Computed values

With r²SCAN+rVV10, we obtain for the band of the antisymmetric Si-O stretch of O bonded to Ga and Si (mixed with the Ga-O stretch of O bonded to Ga and Si; one mode per cell) at the reacting site after the step O-H* + O-SiH2(NEt2)* → (O)2SiH2* + HNEt2 (earlier: SiH2(NEt2)2 binds at O-H and loses NEt2 as HNEt2) on InGaZnO4 (amorphous, surface OH: 6.9 nm⁻²) (1.2 nm² cell) (remark: such values missed their lab check in r2SCAN+rVV10; one small patch, and a learned potential made the glass; the product may have lower forms) a harmonic wavenumber of 979 cm-1 and a harmonic wavenumber with D in place of H of 968 cm-1. With r²SCAN (VASP), we obtain for Se on Au's site at the coherent twin boundary on (111) in Au [Fm-3m] (remark: not checked against measurements; a lower structure may be missing) a segregation energy (on the site nearest the fault plane, negative if bound) of -0.045 eV and a segregation energy (on the lowest site near the fault, negative if bound) of -0.050 eV. With optB86b-vdW on r²SCAN geometries, we obtain for vacancy-mediated cadmium diffusion in WSi2 [I4/mmm] (on Si's site, paired with a vacancy of Si) (remark: not checked against measurements; may not be converged with the cell's size) a solute-vacancy binding energy (positive if they attract) of -0.03 eV. Calculations on As-site S in the core of the 30° As-core Shockley partial in AlAs [F-43m] (Burgers vector 1/6⟨112⟩, line along ⟨110⟩, glide plane (111), core structure: glide set, with its core atoms paired along the line, one defect per 16.1 Å of line) with HSE06 on r²SCAN geometries (remark: not checked against measurements) yield a most stable charge state (at the core, Fermi level at mid-gap) of -1 e and a most stable charge state (in the bulk, Fermi level at mid-gap) of 1 e.